DFT-r2SCAN gives Sn<sub>Al</sub> (next to 2 Ag and 10 Al) in AgAl<sub>7</sub> (No. 225) (1 in 28) an energy of substitution of 0.9 eV.
DFT-HSE06 gives B<sub>C</sub> in MgHf<sub>2</sub>C (No. 160) (1 in 7) an energy of substitution of 1.1 eV.
rev-vdW-DF2 gives Sb<sub>Se</sub> (next to 3 W) in TaW<sub>3</sub>S<sub>4</sub>Se<sub>4</sub> (No. 25) (1 in 8) an energy of substitution of 2.1 eV.
SOGGA gives S substituting for O (4-fold site) in Rb2Li2ThO4 (C2/m) (1 in 16) (remark: doubtful: it includes the strain energy of another functional's geometry) an energy of substitution of 2.1 eV.
vdW-DF2 predicts that Tl<sub>In</sub> (site 2 of 3) in Ag<sub>3</sub>CuIn<sub>4</sub>Te<sub>8</sub> (No. 81) (1 in 8) (remark: doubtful: it includes the strain energy of another functional's geometry) has an energy of substitution of 0.7 eV.
DFT-PBEsol predicts that Mo<sub>Mn</sub> in MnFe<sub>2</sub>Cd (No. 123) (1 in 8) (remark: doubtful) has an energy of substitution of 0.3 eV.
r2SCAN+rVV10 predicts that Ti<sub>Sn</sub> (6-fold site) in tritin tetroxide (No. 14) (1 in 12) has an energy of substitution of -4.1 eV.
DFT-HSE06 predicts that Sb<sub>Al</sub> in CsCl-type IrAl (1 in 16) has an energy of substitution of 5.0 eV.
BEEF-vdW gives Ta<sub>Hf</sub> in HfIrCu<sub>4</sub> (No. 216) (1 in 4) an energy of substitution of 0.8 eV.
DFT (LDA) predicts that Br<sub>S</sub> in a sheet of YSI (1 in 12) (remark: doubtful: it includes the strain energy of another functional's geometry) has an energy of substitution of 1.1 eV.
r2SCAN+SOC predicts that Sr<sub>Ac</sub> in K<sub>2</sub>AcBiSe<sub>4</sub> (No. 10) (1 in 4) (remark: doubtful: it includes the strain energy of another functional's geometry) has an energy of substitution of 2.2 eV.
DFT-PBEsol predicts that Cd<sub>Ca</sub> in CaMgY<sub>2</sub> (No. 99) (1 in 8) has an energy of substitution of -0.3 eV.
DFT-PBEsol gives P substituting for S (4-fold site) in Pb2CdS3 (Imm2) (1 in 15) an energy of substitution of 1.9 eV.
DFT-PBEsol predicts that Ti substituting for Sc in ScMnRh2 (P4/mmm) (1 in 8) has an energy of substitution of 0.2 eV.
DFT-r2SCAN predicts that H<sub>O</sub> (site 3 of 4) in lanthanum tantalate (No. 36) (1 in 16) (remark: doubtful: it includes the strain energy of another functional's geometry) has an energy of substitution of 5.4 eV.
DFT (LDA) gives Pd<sub>Ni</sub> in D011 nickel trialuminide (1 in 8) (remark: doubtful: it includes the strain energy of another functional's geometry) an energy of substitution of -0.2 eV.
DFT-r2SCAN predicts that Pb<sub>Fe</sub> in L12 Fe<sub>3</sub>Pt (1 in 24) (remark: doubtful) has an energy of substitution of 1.2 eV.
DFT-HSE06 gives C substituting for Ge (6-fold site) in titanite-type CaGe2O5 (C2/c) (1 in 8) (remark: doubtful: it includes the strain energy of another functional's geometry) an energy of substitution of 4.5 eV.
PET-OMat-S (machine-learned potential) predicts that Ta<sub>Al</sub> in cubic aluminum antimonide (1 in 27) has an energy of substitution of 2.9 eV.
DFT-HSE06 predicts that Cu<sub>Rh</sub> (13-fold site) in MoRh<sub>3</sub>Al<sub>2</sub> (No. 123) (1 in 12) has an energy of substitution of 1.8 eV.
DFT-HSE06 gives Cd<sub>Ga</sub> in Ca<sub>5</sub>PdGa<sub>2</sub> (No. 69) (1 in 8) (remark: doubtful: it relaxed to a cell whose proportions differ from the given one's by over 8%) an energy of substitution of 0.6 eV.
DFT-HSE06 predicts that Cr<sub>Si</sub> in β1-trinickel silicide (1 in 8) (remark: doubtful: it includes the strain energy of another functional's geometry) has an energy of substitution of 1.0 eV.
DFT-PBEsol gives Cd<sub>Ga</sub> (site 2 of 3) in InGa<sub>5</sub>PAs<sub>5</sub> (No. 3) (1 in 10) an energy of substitution of 1.0 eV.
DFT-r2SCAN predicts that Re<sub>Mn</sub> in Ti<sub>2</sub>MnIr<sub>2</sub>CoAl<sub>2</sub> (No. 115) (1 in 4) (remark: doubtful) has an energy of substitution of 0.2 eV.
optB88-vdW gives Al<sub>Ga</sub> (11-fold site) in CoGa<sub>2</sub> (No. 11) (1 in 24) (remark: doubtful: it includes the strain energy of another functional's geometry) an energy of substitution of -0.5 eV.
DFT-r2SCAN gives Ag<sub>Pt</sub> in Hf<sub>2</sub>MoPt (No. 225) (1 in 8) (remark: doubtful) an energy of substitution of 2.8 eV.
r2SCAN+D3(BJ)+SOC predicts that Se<sub>As</sub> (site 2 of 4) in In<sub>6</sub>NPAs<sub>4</sub> (No. 6) (1 in 8) has an energy of substitution of -0.4 eV.
PET-OMat-S (machine-learned potential) predicts that Sc substituting for Gd in hexagonal Gd2O3 (P-3m1) (1 in 12) has an energy of substitution of 0.3 eV.
DFT-HSE06 predicts that P<sub>S</sub> (site 1 of 2) in ordered CdS<sub>0.6</sub>Se<sub>0.4</sub> (No. 8) (1 in 9) (remark: doubtful: it includes the strain energy of another functional's geometry) has an energy of substitution of 2.8 eV.
DFT (LDA) gives N substituting for As (site 6 of 8) in Ga3AlAs4 (P3m1) (1 in 24) (remark: doubtful: it includes the strain energy of another functional's geometry) an energy of substitution of 0.1 eV.
HSE06+D3(BJ) gives N<sub>C</sub> in Y<sub>2</sub>CI<sub>2</sub> (No. 166) (1 in 7) an energy of substitution of -2.3 eV.
r2SCAN+rVV10 gives Lu<sub>Sn</sub> in 4H-tin disulfide (1 in 8) an energy of substitution of -2.6 eV.